rVV10 run on tetradymite (Bi2Te2S), I_Te, substitution level 1/14 finished: ΔE_sub = -0.24 eV
HSE06 hybrid DFT run on YTaN2 (space group Pnma), Ti substituting for Y, 1 in 8 finished: ΔE_sub = 1.76 eV
vdW-DF2 run on monoclinic Mo3Al8 (space group #12), Re_Mo (12-fold site), substitution level 1/9 (remark: doubtful: it includes the strain energy of another functional's geometry) finished: ΔE_sub = 0.59 eV
r2SCAN+rVV10 run on tetragonal V2Ru3 (space group #139), Zr_V, substitution level 1/10 finished: ΔE_sub = 0.23 eV
mBEEF run on CaAu2Al (space group P63/mmc), La substituting for Ca, 1 in 8 finished: ΔE_sub = -0.29 eV
r2SCAN+D3(BJ)-ATM run on tetragonal Sr2As (space group #139), Ge_As, substitution level 1/10 (remark: doubtful: it includes the strain energy of another functional's geometry) finished: ΔE_sub = 1.19 eV
r2SCAN+D3(BJ) run on 1T-TiS2 (space group P-3m1), I substituting for S, 1 in 18 finished: ΔE_sub = 0.49 eV
SevenNet-0 (machine-learned potential) run on trigonal Zr2Ni12Si7 (space group #147), Ge_Si (6-fold site), substitution level 1/14 finished: ΔE_sub = 0.59 eV
r2SCAN meta-GGA run on tetragonal BaAuSn3 (space group #107), Pd_Au, substitution level 1/5 (remark: doubtful) finished: ΔE_sub = -0.73 eV
r2SCAN+SOC run on ZrNi4P2 (space group P42/mnm), W substituting for Zr, 1 in 4 finished: ΔE_sub = 3.58 eV
r2SCAN meta-GGA run on trigonal Y3Ni2AuIn3 (space group #157), Sc_Y, substitution level 1/9 finished: ΔE_sub = 0.32 eV
DFT (PBEsol) run on spinel CdIn2O4, Cu_In, substitution level 1/8 finished: ΔE_sub = 3.60 eV
MACE-MPA-0 (machine-learned potential) run on tetragonal TiAu2 (space group #139), As_Ti, substitution level 1/9 finished: ΔE_sub = 2.27 eV
DFT (PBEsol) run on orthorhombic BaAu2SnS4 (space group #23), Cl_S, substitution level 1/16 finished: ΔE_sub = 0.27 eV
DFT (PBEsol) run on tetragonal In2BP3 (space group #119), Fe_In, substitution level 1/10 (remark: doubtful) finished: ΔE_sub = -0.66 eV
r2SCAN meta-GGA run on phi-AgIn2 (space group #140), Be_In, substitution level 1/16 finished: ΔE_sub = 1.37 eV